Simulation summary

HSE06 (partly with r2SCAN force constants) + T-matrix and Boltzmann transport predicts that Ca at the Ga position in zinc-blende gallium arsenide (charge -1, no free-carrier scattering, 1e20 defects/cm³) (remark: the same calculation in r2SCAN missed its lab check on dopants that give free carriers; from a small supercell, whose images affect the defect strongly) has a κ_lat at room temperature with the defects modeled as pure mass disorder of 42.7 W/(m K).

r2SCAN + T-matrix and Boltzmann transport predicts that Ni at the C position in β-silicon carbide (charge +2, Ni relaxed off the site, like an interstitial beside a vacancy, no free-carrier scattering, 1e20 defects/cm³) (remark: this method missed its lab check on dopants that give free carriers) has an average defect scattering rate of 2 THz phonons from mass contrast alone of 0.20 ns⁻¹, an average defect scattering rate of 3 THz phonons from mass contrast alone of 1.2 ns⁻¹, an average defect scattering rate of 4 THz phonons from mass contrast alone of 5.4 ns⁻¹, an average defect scattering rate of 6 THz phonons from mass contrast alone of 75 ns⁻¹, an average defect scattering rate of 8 THz phonons from mass contrast alone of 130 ns⁻¹ and an average defect scattering rate of 12 THz phonons from mass contrast alone of 49 ns⁻¹.